Calculated properties

compound	space group	case	method	K_0 [GPa]
Pb2PdPt2	R-3m	-	hybrid DFT (HSE06)	108
ordered In0.5Al0.5Sb	Pmm2	-	DFT (PBEsol)	48
KLi2Sb	Fm-3m	-	AM05	25
LaCo2Si	R-3m	-	MACE-MPA-0 (machine-learned potential)	82
Mg2Zr2Ag	I4/mmm	-	DFT (PBEsol)	72
BSeTiZr	R3m	-	DFT (PBEsol)	144
YAg2Ga2	I4/mmm	-	DFT (PBEsol)	95
InNi4Sb	C2/m	-	DFT (PBEsol)	160
Al2Na2P2S	C2/m	-	DFT (PBEsol)	38
RhY3Zn2	P4/mmm	-	DFT (r2SCAN)	77
BaCd2O4Tl2	C2/m	-	DFT (PBEsol)	36
C3NbTa4W	P3m1	-	DFT (PBEsol)	275
Ba2AgCuP2	P-6m2	-	hybrid DFT (HSE06)	57
AgAl2AuO4	P-3m1	superlattice period 2 + 2	PET-OMat-S (machine-learned potential)	162
MoSi8VW2	P4/mmm	-	DFT (PBEsol)	217
S2SeTeZr2	P3m1	-	rev-vdW-DF2	35